Simulation summary

| compound | system | method | smallest Cl–Zr–O valence angle [degrees] | widest angle at zirconium between Zr–Cl and Zr–O bonds [degrees] | bond angle ∠(O–Zr–O) [degrees] |
|---|---|---|---|---|---|
| gaseous ZrCl3(hfac) | name: trichloro(hexafluoroacetylacetonato)zirconium | ωB97X-D3(BJ) | 88 | 164 | 75 |